Simulation summary

SG4 gives tetragonal Sr-Ag-Al compound Sr2AgAl [P4/mmm, No. 123] (remark: without LO-TO splitting) a highest zone-center phonon frequency of 179 cm⁻¹.
SevenNet-0 (machine-learned potential) gives rhombohedral Nb-Ta-V compound Nb2Ta3V [R-3m, No. 166] a formation energy of 0.20 eV per atom.
PET-OMat-S (machine-learned potential) predicts that tetragonal Ti-Co-Cu compound TiCo4Cu3 [I4/mmm, No. 139] has a shear modulus (Hill average) of 67.13 GPa, a Young's modulus (Hill average) of 177.1 GPa, an elastic constant C11 of 227.5 GPa, an elastic constant C12 of 148.8 GPa, an elastic constant C13 of 135.2 GPa and an elastic constant C33 of 189.7 GPa.
r²SCAN gives ZrRh2Zn [Fm-3m] a resistivity at 300 K of 14.6 μΩ cm.